Simulation summary

When α-Si₃N₄ ((101̄0) biaxial strain, ε = -1.5%) is calculated with GGA-PBEsol, the elastic strain energy is 6.928 meV per atom and the average in-plane stress (tensile positive) is -7.114 GPa. We ran SevenNet-l3i5 (machine-learned potential) on Mg3 O7 Zn4 (space group No. 160) ((112̄0) biaxial strain, ε = +1%) and found that its elastic strain energy is 1.640 meV per atom and its average in-plane stress (tensile positive) is 2.132 GPa. We ran GGA-PBEsol on a two-dimensional structure of S1 Se1 Zr1 (biaxial in-plane strain ε = +2%) and found that its elastic strain energy is 7.481 meV per atom and its mean in-plane 2D stress (positive = tensile) is 1.623 N/m. When Ge2 Si1 Sn1 (space group No. 156) ([11̄00] axis strained uniaxially by +3.6%) is calculated with PET-MAD-S 1.6 (machine-learned potential), the elastic strain energy is 8.494 meV per atom and the uniaxial stress (+ tensile, − compressive) is 3.132 GPa. We ran GGA-PBE on a sheet of WMoTe4 (-1.2% biaxial strain in its plane) and found that its elastic strain energy is 3.883 meV per atom and its mean in-plane 2D stress (positive = tensile) is -1.287 N/m. We ran GGA-PBE on O3 Sn1 Sr1 (space group No. 74) (+1.5% biaxial strain in (001), no Poisson relaxation) and found that its elastic strain energy is 5.526 meV per atom and its average in-plane stress (tensile positive) is 4.391 GPa. We ran PET-OMAD-S (machine-learned potential) on β-NaFeO2-type ZnGeN₂ ((001) biaxial strain, ε = -1.5%) and found that its elastic strain energy is 6.415 meV per atom and its average in-plane stress (tensile positive) is -6.169 GPa. When Mo2Se3Te (space group P3m1) (+2.4% biaxial strain in the (0001) plane) is calculated with SevenNet-0+D3(BJ) (machine-learned potential), the elastic strain energy is 14.18 meV per atom and the average in-plane stress (tensile positive) is 4.319 GPa. When MnFe2Ni3 (space group Pmmm) (-0.75% biaxial strain in the (100) plane) is calculated with MEAM (force field), the elastic strain energy is 1.321 meV per atom and the average in-plane stress (tensile positive) is -2.468 GPa. When Cd1 Mg2 O4 Zn1 (space group No. 12) ((100) biaxial strain, ε = +1%) is calculated with DFT-LDA (remark: doubtful: it includes the strain energy of another functional's geometry), the elastic strain energy is 5.268 meV per atom. We ran GFN1-xTB (tight binding) on zinc-blende SiC ([110] axis strained uniaxially by +3%) and found that its elastic strain energy is 10.71 meV per atom and its uniaxial stress (+ tensile, − compressive) is 10.06 GPa. We ran rigid-ion Morse (force field) on gahnite (ZnAl₂O₄) ((001) biaxial strain, ε = -3%) and found that its elastic strain energy is 13.21 meV per atom and its average in-plane stress (tensile positive) is -7.884 GPa. We ran BLYP on Hg4ZnSe5 (space group R3m) (+0.5% biaxial strain in the (0001) plane) and found that its elastic strain energy is 0.460 meV per atom and its average in-plane stress (tensile positive) is 0.478 GPa. We ran GGA-PBE on Ga1 Sb1 Sr1 Zr1 (space group No. 38) ([100] axis strained uniaxially by -1%) (remark: doubtful) and found that its elastic strain energy is 0.359 meV per atom. When Fe2 Mn1 Ni5 Pd4 (space group No. 99) ((110) biaxial strain, ε = -1.2%) is calculated with PET-OMat-S (machine-learned potential), the elastic strain energy is 2.936 meV per atom and the average in-plane stress (tensile positive) is -2.983 GPa. We ran PET-OMAD-S (machine-learned potential) on beta-Li₃AsO₄ ((001) biaxial strain, ε = +1.5%) and found that its elastic strain energy is 2.022 meV per atom and its average in-plane stress (tensile positive) is 1.981 GPa. When Cu1 O4 Rh2 (space group No. 227) (+1.5% strain along the [110] axis, no transverse cell relaxation) is calculated with PET-OMat-S (machine-learned potential), the elastic strain energy is 1.743 meV per atom and the uniaxial stress (+ tensile, − compressive) is 3.280 GPa. When SrCa3Si8 (space group C222) (-3.6% uniaxial strain along [010]) is calculated with GGA-PBEsol (remark: doubtful), the elastic strain energy is 12.33 meV per atom. We ran PBE+D3 on Ge1 O6 Si2 (space group No. 21) ([100] axis strained uniaxially by +0.8%) and found that its elastic strain energy is 0.299 meV per atom and its uniaxial stress (+ tensile, − compressive) is 0.840 GPa. We ran Stillinger-Weber (force field) on Cd3 Se4 Zn1 (space group No. 8) ((010) biaxial strain, ε = -2%) and found that its elastic strain energy is 7.456 meV per atom and its average in-plane stress (tensile positive) is -2.286 GPa. We ran GGA-PBE on MgCdHg2Te4 (space group Pmm2) (+1.5% uniaxial strain along [001], other dimensions held) and found that its elastic strain energy is 1.014 meV per atom and its uniaxial stress (+ tensile, − compressive) is 0.647 GPa. When Ba1 O6 Sr1 Ti2 (space group No. 123) ((001) biaxial strain, ε = -1%) is calculated with rigid-ion Morse (force field), the elastic strain energy is 1.837 meV per atom and the average in-plane stress (tensile positive) is -2.416 GPa. When SnPbSi6 (space group R3m) (-0.5% biaxial strain in the (0001) plane) is calculated with optB88-vdW, the elastic strain energy is 0.575 meV per atom and the average in-plane stress (tensile positive) is -0.772 GPa. When β-P₄S₅ ([001] axis strained uniaxially by +0.75%) is calculated with r2SCAN+D3(BJ), the elastic strain energy is 0.051 meV per atom and the uniaxial stress (+ tensile, − compressive) is 0.141 GPa.